Simulation summary

Formula  Space group  Case  Theory  Remark  Result
β-Si3N4(0001), surface coverage 6.0 NH2 nm⁻² and 6.0 NH nm⁻²  -  reaction Ru(dmbd)(CO)3 → Ru(dmbd)(CO)2* + CO (neutral ligand's displacement; dmbd = 2,3-dimethylbutadiene), surface cell area 1.50 nm²  HSE06-D3(BJ)//r²SCAN+rVV10  not checked against measurements  ΔE_ads before reaction (negative if bound) -0.62 eV; E_rxn (separated products vs. separated reactants) 0.33 eV; reaction energy from separated reactants to adsorbed products, before desorption 0.19 eV; E_des of the gaseous product 0.14 eV
B in place of one Mo atom 2.1 Å below the Mo(110) surface  -  -  RPBE on rescaled rev-vdW-DF2 geometries  the same calculation in rev-vdW-DF2 missed its lab check on pure metals  ΔE for host + BH3(g) → host with B in place of one Mo + 3/2 H2(g) + Mo(s) 0.94 eV; segregation energy E_seg with respect to the same type of site at a depth of 4.4 Å (negative if this site is favoured) -0.11 eV
amorphous In-Ga-Zn oxide (In:Ga:Zn = 2:1:1)  -  Zn atom (bonded to 4 O; 3.52 Å from the defect) at an O vacancy (charge 0; the missing O was bonded to 1 In, 1 Ga and 1 Zn; nearest metals Ga at 1.5 Å, In at 1.9 Å, Zn at 2.5 Å, Ga at 3.4 Å and Zn at 3.5 Å)  LAK on r²SCAN geometries  such values missed their lab check; a learned potential made the glass  ⁶⁷Zn quadrupole coupling constant (C_Q) -36.9 MHz
W (tungsten)  Im-3m, #229  -  RPBE  not checked against measurements  resistivity–mean free path product, constant-λ approximation 8.74 ×10⁻¹⁶ Ω m²
bare Ru(0001)  -  Si atom (in H3NSi3; bonded to H and N, and to 2 Ru of the surface; one of 2 alike) of reacted trisilylamine (split into H6NSi3 (on Ru) and 3 × H (on Ru)), coverage 0.99 per nm²  PBEsol ΔSCF on r²SCAN+rVV10 geometries  its lab check passed, but had no case like this; other products may be lower  silicon 2p3/2 electron binding energy below the Fermi level after calibration against a single experimental peak 100.01 eV
SiH3(OH) on α-cristobalite SiO2(101) with 4.9 single silanols per nm²  -  molecularly adsorbed at 0.61 per nm²  r²SCAN+rVV10  -  H-bond distance (shortest), adsorbate O-H donor, H···O acceptor 1.76 Å; largest adsorption-induced change in O-H bond length 0.025 Å; largest adsorption-induced change in Si-O bond length 0.021 Å; largest adsorption-induced change in Si-H bond length -0.005 Å
amorphous indium gallium oxide with an atomic In:Ga ratio of 1:1  -  O atom (bonded to 3 Ga at 1.87 to 2.18 Å), undefected host, quenched structure no. 2  HSE06 on r²SCAN geometries  such values missed their lab check; a learned potential made the glass  ¹⁷O quadrupole coupling C_Q (eQV_zz/h) 6.81 MHz
rutile SnO2  P42/mnm  vacancy of Sn next to interstitial H, charge -2, spin 1/2, about C1 symmetry, nucleus: O with 3 Sn at 2.07 to 2.08 Å, 2.65 Å from the atom with the most spin  PBEsol on HSE06 geometries  -  isotropic ¹⁷O HFCC -6.90 MHz; ¹⁷O axial hyperfine parameter b with A∥ = a + 2b -15.7 MHz; ¹⁷O CQ 5.04 MHz; ∫(ρ↑ − ρ↓) dV over the atom's Voronoi cell 0.096 electrons
dissociative electron ionisation of an isolated HCN molecule giving neutral CN, H⁺ and 2 outgoing electrons  -  parent molecule: hydrogen cyanide  CCSD(T)//ωB97X-D3(BJ)  -  0 K thermochemical threshold energy 18.98 eV
gas-phase dissociation SiMe2(SH) → SiMe(SH) + CH3  -  -  B2GP-PLYP-D3(BJ)//ωB97X-D3(BJ)  not checked against measurements  ΔE_diss(0 K) 2.21 eV
gas-phase reaction MgI2 + NH3 → MgI(NH2) + HI  -  -  r²SCAN-D4//PBE0-D3(BJ)  not checked against measurements  reaction enthalpy at 298 K 137.8 kJ mol⁻¹
Al in place of Ni at the Σ = 5 (210) symmetric tilt grain boundary (tilt axis [001]) in fluorite NiSi2  -  Γ = 1/1.30 atoms/nm²  PBEsol  not checked against measurements  energy of the solute at its most stable segregation site minus that on a substitutional site in bulk NiSi2 -1.79 eV
Al(CH2CHCH2)(C2H5)* → Al(C2H5)* + CH2CHCH2* on Al/Co-terminated CoAl(110)  -  -  r²SCAN+rVV10//rev-vdW-DF2  the same calculation in rev-vdW-DF2 missed its lab check; the slab's lower magnetic state isn't used  activation barrier relative to the adsorbed reactant 0.17 eV
monoclinic zirconia  -  Te on the O site (TeO), oxygen site having 4 zirconium neighbours, mean distance 2.21 Å, excess of spin-up over spin-down worth 1 μB at charge +5 and 0 μB at charge +4, charge +5 relaxed to a metastable form  HSE06  it has rearranged away from the named sites; one charge is never the lowest (negative U); an unsure charge correction  trap level Et − Ev (+5/+4) 0.85 eV; trap depth Ec − Et (+5/+4) 4.44 eV
gas-phase ion-pair process e⁻ + Ru(CO)4(PF3) → Ru(CO)4⁺ + PF3⁻ + e⁻  -  -  r²SCAN-D4//ωB97X-D3(BJ)  not checked against measurements  0 K thermochemical threshold energy 9.39 eV
amorphous In-Ga-Zn oxide (In:Ga:Zn = 1:3:6)  -  Zn atom (bonded to 4 O; 2.56 Å from the defect) at an O vacancy (charge 0; the missing O was bonded to 1 Ga and 2 Zn; nearest metals Ga at 1.5 Å, Zn at 1.6 Å, Zn at 2.6 Å, Ga at 2.9 Å and Zn at 3.7 Å)  HSE06 on r²SCAN geometries  such values missed their lab check; a learned potential made the glass; includes a lasting rearrangement of the glass  ⁶⁷Zn quadrupole coupling constant (C_Q) -34.1 MHz
freestanding HfO2 membrane with (110) faces and 8 cation layers, derived from the polar oIII polymorph (Pca2_1)  -  polar along c, each face carrying 1 HCl per 36 Å² surface cell  one-shot HSE06 on r²SCAN+rVV10 orbitals and geometries  not checked against measurements; sensitive to the arrangement of H; the k-mesh can miss a band edge  EA (bulk band edge, mean of both faces) 2.58 eV
SiCl4 adsorbed on bare Ta(110)  -  coverage 0.81 per nm², reacted: split into SiCl (on Ta) and 3 × Cl (on Ta), 3 Si-Cl bonds opened  vdW-DF2  the same calculation in r2SCAN+rVV10 missed its lab check; other products may be lower  reactive adsorption energy relative to the gas-phase molecule (negative = exothermic) -5.43 eV
α-quartz germanium dioxide  -  As on the O site (AsO), at the chemical-potential limit giving the lowest formation energy, Δμ(As) = -0.07 eV, Δμ(O) = -2.62 eV (elemental references)  r²SCAN with HSE06 band edges  an unsure finite-size correction; not checked against measurements  defect formation energy ΔHD,q (q = +5, EF = EV) -7.70 eV; defect formation energy ΔHD,q (q = +4, EF = EV) -6.41 eV; defect formation energy ΔHD,q (q = +3, EF = EV) -5.25 eV
one CH4 molecule on free-standing monolayer h-BN with a four-atom hole (one N and its three neighbours) whose 6 rim atoms are replaced by O  -  at the transition state for passing through  r²SCAN+rVV10  -  harmonic wavenumber of guest mode 13 in descending order of frequency (sheet held fixed) 320 cm^-1; harmonic wavenumber of guest mode 14 in descending order of frequency (sheet held fixed) 140 cm^-1; imaginary frequency along the reaction coordinate with the sheet fixed 186 cm^-1
gas-phase dissociative electron attachment e⁻ + Nb(NMe2) → Nb + NMe2⁻  -  -  CCSD(T)//ωB97X-D3(BJ)  not checked against measurements  0 K thermochemical threshold energy 3.06 eV
gaseous IrH(PF3)2  -  name: hydridobis(trifluorophosphine)iridium  binary-encounter-Bethe (BEB) theory on Hartree-Fock orbitals with an ωB97M-V threshold  not checked against measurements; Hartree-Fock's electronic state may differ from DFT's  Maxwellian electron-impact ionization rate coefficient at Te = 2 eV 4.6e-16 m³/s; Maxwellian electron-impact ionization rate coefficient at Te = 3 eV 3.1e-15 m³/s; Maxwellian electron-impact ionization rate coefficient at Te = 5 eV 1.8e-14 m³/s; Maxwellian electron-impact ionization rate coefficient at Te = 10 eV 9.4e-14 m³/s
rock-salt MgO with 2 Be for Mg in 16 formula units  -  one quasi-random cell, (001) film at -2% biaxial strain, space group P1, pseudocubic axes a ≤ b  PBEsol  not checked against measurements  length of lattice vector a 4.101 Å; cell length b 4.115 Å; unit-cell edge length c 4.241 Å; formula unit volume Vfu 17.89 Å3; greatest deviation of any interaxial angle from 90° 0.5 deg
amorphous InGaZnO_x (In/Ga/Zn molar ratio 1/1/4)  -  Zn atom (bonded to 4 O; 3.80 Å from the defect) at an O vacancy holding one H (charge -1; as H on metal; the missing O was bonded to 1 Ga and 3 Zn; nearest metals Ga at 1.7 Å, Zn at 2.0 Å, Zn at 2.5 Å, Zn at 2.6 Å and Zn at 3.3 Å)  HSE06 on r²SCAN geometries  such values missed their lab check; a learned potential made the glass; it may ionize in a larger cell; metals trap two of the electrons, and in HSE06 such forms are almost never as stable as charge +1; includes a lasting rearrangement of the glass  ⁶⁷Zn quadrupole coupling constant (C_Q) 18.6 MHz